Bi2CoTm6 (space group P-62m, No. 189) was studied in r²SCAN, where its shear modulus equals 34 GPa and its elastic modulus equals 87 GPa.
Cu3Ga2Pd4 (space group P-3m1, No. 164) was studied in r²SCAN, where its shear modulus equals 53 GPa and its elastic modulus equals 144 GPa.
Mg2Rh3Al (space group Cmmm) was studied in r²SCAN, where its shear modulus equals 84 GPa and its elastic modulus equals 213 GPa.
LiO4Ti2 (space group P-1, No. 2) was studied in r2SCAN+U, where its shear modulus equals 55 GPa and its elastic modulus equals 139 GPa.
Within r²SCAN, GeV7 (space group Pm-3, No. 200) is found to have a shear modulus of 92 GPa and an elastic modulus of 239 GPa.
Within r²SCAN, Ca7ScF16 (space group Fm-3m) is found to have a shear modulus of 43 GPa and an elastic modulus of 112 GPa.
CdCu2SnTe4 (space group I-42m, No. 121) was studied in r²SCAN, where its shear modulus equals 21 GPa and its elastic modulus equals 54 GPa.
Within r²SCAN, CHf6O2 (space group P-31m, No. 162) is found to have a shear modulus of 83 GPa and an elastic modulus of 216 GPa.
ErHOSe (space group P21/m, No. 11) was studied in r2SCAN+rVV10, where its shear modulus equals 32 GPa and its elastic modulus equals 84 GPa.
Within r2SCAN+rVV10, AuI4In (space group C2/c, No. 15) is found to have a shear modulus of 4 GPa and an elastic modulus of 11 GPa.
Within r²SCAN, CTa3V3 (space group Fd-3m, No. 227) is found to have a shear modulus of 99 GPa and an elastic modulus of 260 GPa.
HfZr2N (space group Cmc21) was studied in r2SCAN+rVV10, where its shear modulus equals 80 GPa and its elastic modulus equals 202 GPa.
Within r2SCAN+rVV10, SbSc2Te (space group P63/mmc, No. 194) is found to have a shear modulus of 43 GPa and an elastic modulus of 107 GPa.
Within r²SCAN, C2N3Sc8 (space group C2/m, No. 12) is found to have a shear modulus of 89 GPa and an elastic modulus of 216 GPa.
Co2Rh3 (space group R-3m, No. 166) was studied in r²SCAN, where its shear modulus equals 112 GPa and its elastic modulus equals 291 GPa.
Ca3Ge4Pd4 (space group Immm, No. 71) was studied in GGA-PBEsol, where its shear modulus equals 46 GPa and its elastic modulus equals 120 GPa.